ZnSe [F-43m], (111) CTB, rotation twin, in-plane biaxial strain of −2%
functional: LDA on r2SCAN geometries
electron potential energy discontinuity at the fault, positive if higher on the cation-face side: -0.007 eV

normal Hf-O bond near the interface of a-HfO2 on a-InGa3Zn2O8, 3.0 Å into the amorphous HfO2 from interface 1, total charge 0, reaction: Hf-O + H2 → Hf-H + H-O
functional: r2SCAN+rVV10
remark: one path at one site in one model; not checked against measurements
TS energy referenced to the separated reactants, neutral site and gas-phase H2: 1.53 eV

amorphous InGaZnO4, O atom (bonded to 2 Ga and 1 Zn; 3.66 Å from the defect) at interstitial H (charge -1; as a hydroxyl; nearest metals Zn at 2.4 Å, Ga at 2.5 Å, Ga at 2.7 Å, Zn at 2.9 Å and Zn at 2.9 Å)
functional: LAK on r2SCAN geometries
remark: such values missed their lab check; a learned potential made the glass; it may ionize in a larger cell; metals trap two of the electrons, and in HSE06 such forms are almost never as stable as charge +1
nuclear quadrupole coupling constant C_Q of ¹⁷O: 5.24 MHz

Si(110) surface with its remaining dangling bonds terminated by H, reaction Si3H8(g) → SiH(SiH3)2* + H* (dissociative adsorption) at two top atoms that surface each other across a trough (bare Si and bare Si), surface supercell of 1.25 nm²
functional: RPBE//r2SCAN+rVV10
remark: r2SCAN+rVV10 missed its lab check on barriers; the saddle may be that of another motion
activation energy from the adsorbed state: 0.01 eV
E_TS relative to separated reactants: 0.40 eV
barrier for the reverse reaction: 2.10 eV
overall energy barrier (largest rise from any state to a later one): 0.40 eV

isolated Tc⁰–Ba⁰ atom pair, lowest-energy state found, zero impact parameter, as a function of c.m. collision energy
functional: scalar-relativistic ωB97M-V
remark: not checked against measurements
minimum approach distance at an energy of 1 eV: 1.966 Å
minimum approach distance at an energy of 3 eV: 1.859 Å
minimum approach distance at an energy of 10 eV: 1.683 Å
minimum approach distance at an energy of 30 eV: 1.480 Å
minimum approach distance at an energy of 100 eV: 1.221 Å
minimum approach distance at an energy of 300 eV: 0.975 Å

3C-SiC [F-43m], interstitial Au, net charge +1 e
functional: PBEsol (partly with r2SCAN force constants) + T-matrix
remark: not checked against measurements; the defect's scattering is probably a little low; a weak resonance can come from the cell's size; from a small supercell, whose images affect the defect strongly
phonon frequency at the scattering resonance: 2.1 THz

a-InGaZnO (In:Ga:Zn = 4:1:1), Zn atom (bonded to 5 O at 1.92 to 2.28 Å), quenched, defect-free, sample ID 4
functional: r2SCAN
remark: such values missed their lab check; a learned potential made the glass
electric quadrupole interaction constant C_Q(⁶⁷Zn): -25.5 MHz
EFG asymmetry parameter η: 0.82

gaseous MoF5(NCO)
functional: PBE0-D3(BJ)
Mo-F bond length (central atom to ligand): 1.827 Å
Mo-N bond length (central atom to ligand): 1.910 Å
central Mo atomic charge from intrinsic atomic orbitals: 2.24 e
q_Bader(Mo), central atom: 3.22 e

a-SiO2 with an OH site density of 4.1 sites/nm², tetrakis(dimethylamido)hafnium adsorbed on a full inhibitor layer of dichlorodimethylsilane (bound by SiMe2Cl2 + H* → SiC2H6Cl* + HCl; 2.8 per nm²), in-plane cell area 1.45 nm², pressure of the gas 10 Pa
functional: transition-state theory on r2SCAN+rVV10
remark: not checked against measurements; one patch of a glass that a learned potential made; the slab has a lower form; with estimated vibrations
log10(θ) at adsorption-desorption equilibrium for the intact molecule, 250 °C, reactions ignored: -9.6

bare (100) face of TiN, C atom (in C3H9Si; bonded to 3 H and Si; one of 3 alike) of the adsorbed product of the step SiMe3Cl → SiMe3* + Cl*, surface concentration Γ = 0.86 nm⁻²
functional: RPBE ΔSCF on r2SCAN+rVV10 geometries
remark: not checked against measurements; the product may have lower forms
C 1s core-level shift (CLS) referenced to C with 3 H and one Si as neighbors in the free chlorotrimethylsilane molecule, with the adsorbate-free substrate's work function added: -2.34 eV

loss of one Cl atom from adsorbed BH2Cl to the Ni(111) surface, leaving BH2* and Cl*
functional: harmonic transition-state theory on r2SCAN+rVV10//rev-vdW-DF2
remark: the same calculation in rev-vdW-DF2 missed its lab check on barriers
log10 of the forward rate coefficient in s⁻¹ at 200 °C: 10.1
log10 of the forward rate coefficient in s⁻¹ at 300 °C: 10.6
log10 of the forward rate coefficient in s⁻¹ at 400 °C: 11.0
base-10 logarithm of the per-site reverse rate constant in s⁻¹ at 300 °C and unit coverages: 7.1
log10 of the reaction probability per incident gas molecule at 300 °C: 0.0

a-HfO2 with an OH site density of 6.7 sites/nm², reaction [C4H10O3P]H* + Hf(OtBu)4 → [C4H10O3P]Hf(OtBu)3* + tBuOH (Hf(OtBu)4 = tetrakis(tert-butoxo)hafnium) at a full inhibitor layer of butylphosphonic acid (bound by BuPO3H2 + OH* → PC4H10O3* + H2O; 3.3 per nm²), supercell area of 1.19 nm²
functional: HSE06-D3(BJ)//r2SCAN+rVV10
remark: not checked against measurements; one patch of a glass that a learned potential made
E_TS relative to the separated reactants: 0.37 eV
energy change of reaction from isolated reactants to adsorbed products: 0.16 eV
overall energy change of reaction from isolated reactants to isolated products: 0.46 eV

aqueous half-reaction [Pd(OH)3(H2O)3]⁺ + 2 H⁺ + 2 e⁻ ⇌ [Pd(OH)(H2O)3]⁺ + 2 H2O
functional: ωB97M-V/SMD//B3LYP-D4 with no outer waters
remark: this method missed its lab check; the method's mean absolute error on like measurements is 0.49 V
standard redox potential (vs. SHE): 1.71 V

solution-phase reaction H2O2 + GeH(GeH3)(SiH3)2 → H2O + GeH(SiH3)2(OGeH3) (solvent: water), undissociated species, c = 1 mol/L, pure H2O as implicit solvent only
functional: ωB97M-V/SMD//B3LYP-D4
remark: checked against only a few measurements
Gibbs free energy of reaction at 25 °C: -329.8 kJ mol⁻¹
change in electronic energy on reaction: -342.6 kJ mol⁻¹

IrH(PF3)3* → IrH(PF3)2* + PF3* reaction on silicon-terminated IrSi(011) (axes b < a < c)
functional: RPBE//rev-vdW-DF2
remark: this method puts whole depositions too far uphill
ΔE of reaction with adsorbates at infinite separation: -0.88 eV

CH3NC(CH3)N adsorbed on Sc/Si-terminated ScSi(010) (axes c < a < b)
functional: optB88-vdW//rev-vdW-DF2
remark: the same calculation in rev-vdW-DF2 missed its lab check; the program warned about an electronic state
formation energy referenced to gas-phase CH4, NH3 and H2: 1.40 eV

Al,F-codoped polar orthorhombic ZrO2 (Pca2₁) with Al on 12.5% of cation sites and F on 6.25% of anion sites, no applied stress, one SQS realization with cell contents Zr28Al4O60F4
functional: r2SCAN+rVV10
remark: the polar phase is strongly distorted; a more distorted form of the stress-free polar phase is lower
mean Z* of Al: 3.40 e
mean Z* of Zr: 5.27 e
mean Z* of O: -2.58 e
mean Z* of F: -1.50 e

Ge, N–vacancy pair, N↑ − N↓ equivalent to 0 μB at q = -1 and 1 μB at q = -2
functional: DD-r2SCAN
remark: the spin is unsure; depends on the cell's size; such values missed their lab check
lattice relaxation energy in charge state -1, starting from the relaxed structure of charge state -2: 0.04 eV
S_HR in charge state -1, from the geometry of charge state -2: 4.7
effective mode energy in charge state -1, one-dimensional -1/-2 configuration coordinate: 9 meV
lattice relaxation energy in charge state -2, starting from the relaxed structure of charge state -1: 0.07 eV
S_HR in charge state -2, from the geometry of charge state -1: 6.9
effective mode energy in charge state -2, one-dimensional -1/-2 configuration coordinate: 10 meV

interstitial H in a heterostructure of amorphous HfO2 between TaN(001) electrodes, 7.7 Å from the outermost electrode plane at interface 1, in a-HfO2, 8.0×10¹³ cm⁻²
functional: r2SCAN
remark: one site in one model
Bader electron transfer from the defect to the electrode: -0.06
charge state of the H atom by Bader charge partitioning: -0.52 e
shortest bond length of the H atom, to Hf: 1.93 Å

the reaction CCHCHCC* → CHCHC* + C2* on Al/Sc-terminated Al3Sc(111)
functional: harmonic transition-state theory on optB88-vdW//rev-vdW-DF2
remark: the same calculation in rev-vdW-DF2 missed its lab check on barriers; the surface itself rearranges
log10 of the forward rate coefficient in s⁻¹ at 200 °C: 3.6
log10 of the forward rate coefficient in s⁻¹ at 300 °C: 5.1
log10 of the forward rate coefficient in s⁻¹ at 400 °C: 6.1
base-10 logarithm of the per-site reverse rate constant in s⁻¹ at 300 °C and unit coverages: 3.6

gas-phase reaction Hf(CH3O)3Cp + B(OH)(OSiH3)2 → Hf(OB(OSiH3)2)(CH3O)3 + CpH, second reactant: a molecular model of boron's hydroxyl; surface modeled: silica
functional: r2SCAN-D4//ωB97X-D3(BJ)
remark: not checked against measurements
ΔH_rxn at 298 K: -2.1 kJ mol⁻¹

theta-Al2O3 [C2/m], complex formed by a N substitutional on O and an Al monovacancy, most stable geometry for each charge state
functional: HSE06
remark: not checked against measurements
relaxation volume ΔV_rel of the +1 charge state, Fermi energy at the valence band edge: 1.6 Å³
ΔV_rel (q = +1, E_F = E_C): 8.9 Å³

polar orthorhombic (Pca21) HfO2 with Ba on 3.12% of the cation sites and compensating vacancies on 1.56% of the O sites, stress-free, one quasi-random Hf31BaO63 cell
functional: PBEsol
remark: not checked against measurements
average high-frequency dielectric constant ε_∞: 5.11

the reaction H2O* → OH* + H* on Rh(111) precovered with 9.9 CO per nm², 1.01 nm² cell
functional: RPBE//rev-vdW-DF2
remark: not checked against measurements
ΔE of reaction with adsorbates at infinite separation: 0.83 eV

ZrSi [Cmcm], interstitial Zr
functional: PBEsol
remark: not checked against measurements; its lowest form is Zr on Si's site plus Si interstitial
effective E_f of the defect in stoichiometric material at 300 °C: 8.00 eV
binding energy of the complex (energy released on pairing) for Zr on Si's site and Si interstitial: 1.58 eV

H interstitial in amorphous In-Ga-Zn-O (In:Ga:Zn = 4:2:3), defect charge -1, H bridging two In at 1.82 and 2.02 Å, H to nearest O 2.48 Å
functional: r2SCAN
remark: a learned potential made the glass; this method's wavenumbers just missed their lab check
top harmonic frequency among the H vibrations: 1520 cm⁻¹
Bader atomic charge of H: -0.43 e

formation of Si* and Me-amd* from SiN(C(CH3)(NCH3))(CH3)* on the (111) facet of Cu, Me-amd: N,N'-dimethylacetamidinate
functional: harmonic transition-state theory on RPBE//rev-vdW-DF2
log10 of the forward rate coefficient in s⁻¹ at 200 °C: 1.7
log10 of the forward rate coefficient in s⁻¹ at 300 °C: 3.6
log10 of the forward rate coefficient in s⁻¹ at 400 °C: 4.9
base-10 logarithm of the per-site reverse rate constant in s⁻¹ at 300 °C and unit coverages: 10.6

bare Ru(0001), reacted InMe3 (split into CH3In (on Ru) and 2 × CH3 (on Ru)), coverage 0.99 per nm²
functional: r2SCAN on r2SCAN+rVV10 geometries
remark: other products may be lower
work function with the adsorbate present: 4.09 eV

reaction TaI5(g) + 2 SiCl4(g) + 13/2 H2(g) → TaSi2(s) + 8 HCl(g) + 5 HI(g)
functional: rev-vdW-DF2
remark: this method missed its lab check, putting depositions too far uphill
ΔE_elec of reaction: 7.89 eV
Gibbs free energy of reaction at 200 °C and 1 bar partial pressure of each gas: 5.05 eV
Gibbs free energy of reaction at 300 °C and 1 bar partial pressure of each gas: 4.49 eV
Gibbs free energy of reaction at 400 °C and 1 bar partial pressure of each gas: 3.93 eV

elementary step cyclo[CH2CH2CH2CHCH]_ads → cyclo[CH2CH2CHCHCH]_ads + H_ads at the Al-terminated Al3Ti(110) surface
functional: RPBE//rev-vdW-DF2
transition-state energy referenced to the vapor-phase reactant: 1.47 eV

free pair of neutral indium atoms, unrestricted formalism, lowest electronic state obtained
functional: scalar-relativistic r2SCAN
remark: spin-contaminated, so the true ground state's may differ
number of spin-up minus spin-down electrons with the atoms 0.5 Å apart: 0.00
number of spin-up minus spin-down electrons with the atoms 1.1 Å apart: 0.00

reaction MoI* → Mo* + I* on Mo/N-terminated β-Mo2N(001)
functional: r2SCAN+rVV10//rev-vdW-DF2
remark: this method puts whole depositions too far uphill
ΔE of reaction with adsorbates at infinite separation: 0.02 eV